Simulation summary

We ran r²SCAN+rVV10 on BaLa11 in P-3m1, #164 (remark: the magnetic order is undecided) and found that its maximum local magnetic moment is 0.09 μB, its magnetisation μ0M is 0.00 T and its modulus of the electron spin polarization P(EF) is 3 %.

When YHfRe4 in P63mc, #186 is calculated with r²SCAN, the average volume per atom is 17.8 A^3/atom.

When LaMn7Pt24 in Pm-3m is calculated with r²SCAN, the calculated E_gap is 0.00 eV.

We ran r²SCAN on the UZr3C4 (021) surface in Cmmm, #65 and found that its adsorption energy of intact NH3 (r²SCAN) is -0.81 eV.

We ran r²SCAN on the (111) surface of K3NaO in Pm-3m and found that its electron work function is 2.33 eV.

When LiCo3Ga4 in Im-3m is calculated with r²SCAN+rVV10 (remark: the magnetic order is undecided), the net spin moment is 0.00 μ_B/atom.

When the Na3GaO3 (110) surface in P21/c, #14 is calculated with r²SCAN, the specific surface energy is 0.73 J/m².

When MgHg2Te3 in P3m1, #156 is calculated with evGW0, the calculated E_gap is 0.62 eV.

We ran r²SCAN on CaTaN2 in P63/mmc, #194 and found that its bulk modulus B is 218 GPa.

We ran r²SCAN on TiNb7N12 in Pm, #6 and found that its average volume per atom is 9.9 A^3/atom.

We ran rev-vdW-DF2 on lead sulfide in R-3m, #166 and found that its net spin moment is 0.00 μ_B/atom.

We ran r²SCAN+rVV10 on Ni11Ge3Se2 in I4/mmm, #139 and found that its formation energy per atom is -0.27 eV/atom.

We ran r²SCAN+rVV10 on Bi10Se3 in R-3m and found that its shear modulus is 19 GPa and its E-modulus is 48 GPa.

We ran r²SCAN on the MgHfZr4N6 (010) surface in Cmmm, #65 and found that its specific surface energy is 1.57 J/m².

When europium(II) metaborate in Pccn, #56 is calculated with r²SCAN, the bulk modulus B is 104 GPa.

We ran HSE06 on RbSrAuTe in P4/mmm, #123 and found that its calculated E_gap is 2.26 eV.

When Ti7MoN8 in Immm, #71 is calculated with r²SCAN, the calculated E_gap is 0.00 eV.

We ran r²SCAN on Ba3Sc2Te2O12 in P42/mcm, #132 and found that its shear modulus is 82 GPa and its E-modulus is 206 GPa.

We ran r²SCAN+rVV10 on GeAsS3F in C2/m, #12 and found that its ρ is 3.21 g/cm³, its E_hull (compound itself excluded from the hull) is 36 meV/atom and its cohesive energy Ec is 3.60 eV/atom.

When the Sr3Nb2O7 (100) surface in Cmcm, #63 (slab: large) is calculated with RPBE, the DFT-RPBE adsorption energy E_ads of H is -0.33 eV.

When Mn3Pt4Al in P4/mmm, #123 is calculated with r²SCAN, the ρ is 13.76 g/cm³, the E_hull (compound itself excluded from the hull) is 22 meV/atom, the cohesive energy Ec is 5.33 eV/atom and the total density of states (TDOS) at EF is 0.22 per eV per atom.

When Zr3N4 in C2/m is calculated with r²SCAN, the mean specific surface energy of the Wulff polyhedron is 1.26 J/m², the percentage of total facet area from the dominant form in the equilibrium morphology is 47 %, the Wulff shape flatness is 1.13, the elongation of the Wulff shape is 1.13, the sphericity (Wulff construction) is 0.85 and the ΔEf (5 nm particle) is -1.642 eV/atom.

We ran r²SCAN+rVV10 on BeAl2SiN4 in I-42m, #121 and found that its average volume per atom is 9.4 A^3/atom.

We ran r²SCAN on SrGdAlO4 in Cmcm, #63 and found that its bulk modulus B is 163 GPa.